First-principles data

methylated amorphous SiO2 (a model of SiOCH), with 2.8 Si-CH3 and 1.4 OH per nm², carrying the product of O-H* + Ru(dmbd)(CO)3 → O-Ru(CO)3(dmbd·H)*, reaction Ru(CO)3(dmbd·H)* + H2 → Ru(CO)2(dmbd·H)(H2)* + CO, 1.45 nm² supercell, gas pressure 10 Pa by transition-state theory on rev-vdW-DF2//r²SCAN+rVV10 (remark: not checked against measurements; one patch of a glass that a learned potential made; the ligand could probably leave far faster unaided; the saddle may be that of another motion; the slab may have a lower form; with estimated vibrations) -> lg(k/s⁻¹) for the reaction starting from the adsorbed state, 250 °C -2.5
amorphous Al₂O₃ with 7.2×10¹⁴ OH/cm², reaction O-[C4H12NSi]* + MoO2Cl2 → O-MoOCl2(O[C4H12NSi])* at a full inhibitor layer of bis(dimethylamino)dimethylsilane (bound by SiMe2(NMe2)2 + H* → SiC4H12N* + C2H7N; 1.8 per nm²), 1.11 nm² supercell, gas pressure 10 Pa by transition-state theory on optB88-vdW//r²SCAN+rVV10 (remark: not checked against measurements; one patch of a glass that a learned potential made; the slab has a lower form; with estimated vibrations) -> lg(k/s⁻¹) for the reaction starting from the adsorbed state, 400 °C -2.1
a-Si₃N₄ with 4.3 NH₂/nm² and 4.3 NH/nm², reaction N-H* + MoCl5 → N-MoCl4* + HCl at a full inhibitor layer of octylphosphonic acid (bound by OctPO3H2 + NH2* → PC8H18O3* + NH3; 4.3 per nm²), 1.16 nm² supercell, gas pressure 10 Pa by transition-state theory on rev-vdW-DF2//r²SCAN+rVV10 (remark: not checked against measurements; from a constrained structure, not a true saddle; its edge-sharing tetrahedra may be unusually reactive; one patch of a glass that a learned potential made; other bonds change too; the slab has a lower form; with estimated vibrations) -> lg(k/s⁻¹) for the reaction starting from the adsorbed state, 400 °C -26.4
amorphous HfO₂ with 6.7×10¹⁴ OH/cm², reaction O-[C4H12NSi]* + HfCl4 → O-HfCl3* + [C4H12NSi]Cl at a full inhibitor layer of bis(dimethylamino)dimethylsilane (bound by SiMe2(NMe2)2 + H* → SiC4H12N* + C2H7N; 1.7 per nm²), 1.19 nm² supercell, gas pressure 10 Pa by transition-state theory on ωB97M-V//r²SCAN+rVV10 (remark: not checked against measurements; an unconfirmed saddle; one patch of a glass that a learned potential made; with estimated vibrations) -> lg(k/s⁻¹) for the reaction starting from the adsorbed state, 250 °C -18.9